First-principles data

r²SCAN+rVV10 gives the (110) surface of LaBN2 [Cmc21] an ionization potential of 5.08 eV.

r²SCAN+D4 gives the rhombohedral AlGeSe (0001) surface [No. 166] an ionization potential of 4.53 eV.

r²SCAN+rVV10 gives a (001)-oriented surface of triclinic cesium indium hafnium oxide (CsInHf₂O₆) [No. 2] an ionization potential of 4.31 eV.

r²SCAN+rVV10 gives the (0001) surface of MgSnCl6 [P312] an ionization potential of 8.38 eV.

rev-vdW-DF2 predicts that a (100)-oriented surface of monoclinic palladium tin fluoride (PdSnF₈) [No. 5] has an ionization potential of 9.71 eV.

r²SCAN+rVV10 predicts that the (101) surface of KH4F5 [I-42m] has an ionization potential of 9.83 eV.

r²SCAN+rVV10 predicts that a (001)-oriented surface of monoclinic lithium titanium chloride (Li₂TiCl₆) [No. 12] has an ionization potential of 8.32 eV.

r²SCAN+D4 gives the (001) surface of LuTeBr [Pmmn] an ionization potential of 5.50 eV.

r²SCAN+rVV10 gives a (001)-oriented surface of monoclinic zinc indium sulfide (ZnIn₂S₄) [No. 11] an ionization potential of 7.07 eV.

r²SCAN+rVV10 predicts that the (0001) surface of HfSn2S6 [P-31m] has an ionization potential of 7.03 eV.

DFT (r2SCAN) gives the (001) surface of TaO(AsO4) [P4/n] an ionization potential of 9.29 eV.

r²SCAN+rVV10 predicts that the monoclinic CsBO₂ (100) surface [No. 5] has an ionization potential of 3.67 eV.

DFT (r2SCAN) predicts that a (101̄4)-oriented surface of rhombohedral neodymium magnesium titanium oxide (Nd₂MgTiO₆) [No. 148] (remark: 4f levels left out) has an ionization potential of 6.30 eV.